With PBEsol, we obtain for In2GaAlSb4 (Pmm2) a longest distance from In to its first shell of neighbours of 2.803 Å.

Calculations on lead indium oxide (PbIn<sub>2</sub>O<sub>4</sub>) (#40) with r²SCAN yield a longest distance from In to its first shell of neighbours of 2.090 Å.

Calculations on yttrium scandium indium nitride (Y<sub>2</sub>ScInN<sub>4</sub>) (#8) (biaxially strained by -1% in the (001) plane) with PBEsol yield a longest distance from In to its first shell of neighbours of 2.601 Å and a strain normal to the (001) plane of 0.778 %.

With PBE, we obtain for scandium indium nitride (Sc<sub>6</sub>InN<sub>7</sub>) (#71) a longest distance from In to its first shell of neighbours of 2.344 Å.

With PBE, we obtain for indium aluminum nitride (InAlN<sub>2</sub>) (#31) (biaxially strained by +3% in the (001) plane) a longest distance from In to its first shell of neighbours of 2.237 Å and a strain normal to the (001) plane of -2.220 %.

Calculations on yttrium scandium indium nitride (YSc<sub>4</sub>InN<sub>6</sub>) (#38) (biaxially strained by -2.4% in the (001) plane) with r²SCAN yield a longest distance from In to its first shell of neighbours of 2.371 Å and a strain normal to the (001) plane of 2.787 %.

Calculations on In<sub>3</sub>Ga intermetallic (#65) (under 2 GPa) with PBEsol yield a longest distance from In to its first shell of neighbours of 3.322 Å and a change in volume of -3.732 %.

With PBE, we obtain for lanthanum copper indium oxide (LaCu<sub>2</sub>InO<sub>4</sub>) (#12) (biaxially strained by +2% in the (001) plane) a longest distance from In to its first shell of neighbours of 2.322 Å and a strain normal to the (001) plane of -2.407 %.